PBEsol + non-self-consistent spin-orbit coupling on rescaled r²SCAN geometries gives a free-standing 0.98 nm thick (0001) film of Ta2N (space group P-3m1) (6 atomic layers, both faces Ta-terminated and cut 1.26 Å above the next N layer, 300 K, current along [1-100]) (remark: not checked against measurements) a width-normalized ballistic conductance of 7.82 G₀/nm, a specific ballistic conductance G_b/A of 0.621 ×10¹⁵ S/m², an area-normalized ballistic conductance relative to bulk of 0.942 and a conductivity ratio σ/σ_bulk assuming equal, constant relaxation times of 0.729.

RPBE on rescaled r²SCAN geometries predicts that a self-supporting film (orientation (110), thickness 3.1 nm) of Al1 Sc1 (space group Pm-3m) (13-atomic-layer film with current flowing along [1-10] at 300 K) (remark: not checked against measurements) has a width-normalized ballistic conductance of 15.1 G₀/nm, a specific ballistic conductance G_b/A of 0.373 ×10¹⁵ S/m², an area-normalized ballistic conductance relative to bulk of 0.961 and a conductivity ratio σ/σ_bulk assuming equal, constant relaxation times of 0.792.

r2SCAN predicts that a self-supporting film (orientation (110), thickness 1.21 nm) of Rh (space group Fm-3m) (9 atomic planes, ordered array of 9.8 H adatoms per nm² on the upper surface, at 300 K, current flow in the [1-10] direction) (remark: not checked against measurements; magnetic here, unlike the bulk, perhaps spuriously; functionals differ widely on its moments) has a ballistic-limit G/W (chemical potential shift Δμ = -0.2 eV) of 24.6 G₀/nm, a ballistic-limit G/W (chemical potential shift Δμ = -0.1 eV) of 23.5 G₀/nm, a ballistic-limit G/W (chemical potential shift Δμ = +0.1 eV) of 24.2 G₀/nm and a ballistic-limit G/W (chemical potential shift Δμ = +0.2 eV) of 24.9 G₀/nm.

PBEsol + non-self-consistent spin-orbit coupling on rescaled r²SCAN geometries predicts that a free-standing 0.85 nm thick (11-20) film of Al3Ir (space group P63/mmc) (4 atomic layers, 300 K, current along [0001]) (remark: not checked against measurements) has a ballistic-limit G/W (chemical potential shift Δμ = -0.2 eV) of 2.46 G₀/nm, a ballistic-limit G/W (chemical potential shift Δμ = -0.1 eV) of 2.76 G₀/nm, a ballistic-limit G/W (chemical potential shift Δμ = +0.1 eV) of 2.78 G₀/nm and a ballistic-limit G/W (chemical potential shift Δμ = +0.2 eV) of 3.23 G₀/nm.

PBEsol + non-self-consistent spin-orbit coupling on rescaled r²SCAN geometries predicts that a self-supporting film (orientation (001), thickness 0.57 nm) of P1 Ta1 (space group I4_1md) (4 atomic planes, different top and bottom terminations (top: Ta), ordered array of 9 Cl adatoms per nm² on the upper surface, at 300 K, current flow in the poorer-conducting in-plane ⟨100⟩ direction) (remark: not checked against measurements) has a ballistic-limit G/W (chemical potential shift Δμ = -0.2 eV) of 3.67 G₀/nm, a ballistic-limit G/W (chemical potential shift Δμ = -0.1 eV) of 3.17 G₀/nm, a ballistic-limit G/W (chemical potential shift Δμ = +0.1 eV) of 2.95 G₀/nm and a ballistic-limit G/W (chemical potential shift Δμ = +0.2 eV) of 2.39 G₀/nm.

r2SCAN gives a self-supporting film (orientation (110), thickness 1.6 nm) of Si1 Ta2 (space group I4/mcm) (slab of 15 atomic planes cleaved to leave Ta 0.75 Å above the underlying Si plane on each face, conduction along [001] at 300 K) (remark: not checked against measurements) a width-normalized ballistic conductance of 12.9 G₀/nm, a specific ballistic conductance G_b/A of 0.626 ×10¹⁵ S/m², an area-normalized ballistic conductance relative to bulk of 1.21 and a conductivity ratio σ/σ_bulk assuming equal, constant relaxation times of 1.04.

RPBE on rescaled PBEsol geometries gives a self-supporting film (orientation (111), thickness 0.2 nm) of Ni (space group Fm-3m) (conduction along [1-21] at 300 K, thickness of 1 atomic plane) (remark: not checked against measurements) a ballistic-limit G/W (chemical potential shift Δμ = -0.2 eV) of 6.43 G₀/nm, a ballistic-limit G/W (chemical potential shift Δμ = -0.1 eV) of 6.63 G₀/nm, a ballistic-limit G/W (chemical potential shift Δμ = +0.1 eV) of 6.57 G₀/nm and a ballistic-limit G/W (chemical potential shift Δμ = +0.2 eV) of 5.78 G₀/nm.

PBEsol on rescaled r²SCAN geometries gives a free-standing 0.22 nm thick (0001) film of Re (space group P63/mmc) (1 atomic layer, 300 K, current along [1-100]) (remark: not checked against measurements; the relaxation wasn't fully converged) a width-normalized ballistic conductance of 10.5 G₀/nm, a specific ballistic conductance G_b/A of 3.65 ×10¹⁵ S/m², an area-normalized ballistic conductance relative to bulk of 3.16, a conductivity ratio σ/σ_bulk assuming equal, constant relaxation times of 4.31 and a percentage of ballistic conductance carried by majority-spin electrons of 50 %.

r2SCAN predicts that a self-supporting film (orientation (111), thickness 1.91 nm) of N1 Ta1 (space group Fm-3m) (15 atomic layers, Ta-terminated on both sides, T = 300 K, transport along [1-21]) (remark: not checked against measurements) has a ballistic-limit G/W (chemical potential shift Δμ = -0.2 eV) of 20.7 G₀/nm, a ballistic-limit G/W (chemical potential shift Δμ = -0.1 eV) of 21.8 G₀/nm, a ballistic-limit G/W (chemical potential shift Δμ = +0.1 eV) of 23.8 G₀/nm and a ballistic-limit G/W (chemical potential shift Δμ = +0.2 eV) of 24.3 G₀/nm.

RPBE on rescaled r²SCAN geometries gives a free-standing 0.71 nm thick (0001) film of WC (space group P-6m2) (5 atomic layers, both faces W-terminated, with 6.8 H atoms/nm² adsorbed in an ordered layer on the top face, 300 K, current along [11-20]) (remark: not checked against measurements) a ballistic-limit G/W (chemical potential shift Δμ = -0.2 eV) of 5.31 G₀/nm, a ballistic-limit G/W (chemical potential shift Δμ = -0.1 eV) of 5.87 G₀/nm, a ballistic-limit G/W (chemical potential shift Δμ = +0.1 eV) of 6.24 G₀/nm and a ballistic-limit G/W (chemical potential shift Δμ = +0.2 eV) of 5.83 G₀/nm.

PBEsol predicts that a free-standing 0.79 nm thick (0001) film of Co (space group P63/mmc) (4 atomic layers, with 9.6 H atoms/nm² adsorbed in an ordered layer on the top face, 300 K, current along [1-100]) (remark: not checked against measurements) has a width-normalized ballistic conductance of 12.2 G₀/nm, a specific ballistic conductance G_b/A of 1.19 ×10¹⁵ S/m², an area-normalized ballistic conductance relative to bulk of 1.10, a conductivity ratio σ/σ_bulk assuming equal, constant relaxation times of 1.02 and a percentage of ballistic conductance carried by majority-spin electrons of 44 %.

RPBE on rescaled r²SCAN geometries gives a self-supporting film (orientation (111), thickness 0.71 nm) of Ag (space group Fm-3m) (3 atomic planes, ordered array of 6.9 O adatoms per nm² on the upper surface, at 300 K, current flow in the [10-1] direction) (remark: not checked against measurements) a width-normalized ballistic conductance of 4.58 G₀/nm, a specific ballistic conductance G_b/A of 0.487 ×10¹⁵ S/m², an area-normalized ballistic conductance relative to bulk of 0.562, a conductivity ratio σ/σ_bulk assuming equal, constant relaxation times of 0.300, a percentage of ballistic conductance carried by majority-spin electrons of 54 % and a ballistic conductance normalised by that of the bare film for the same transport direction of 0.537.

r2SCAN predicts that a self-supporting film (orientation (110), thickness 0.63 nm) of Al2 Pt1 (space group Fm-3m) (3-atomic-layer film with current flowing along [001] at 300 K) (remark: not checked against measurements) has a width-normalized ballistic conductance of 7.28 G₀/nm, a specific ballistic conductance G_b/A of 0.902 ×10¹⁵ S/m², an area-normalized ballistic conductance relative to bulk of 0.979 and a conductivity ratio σ/σ_bulk assuming equal, constant relaxation times of 0.687.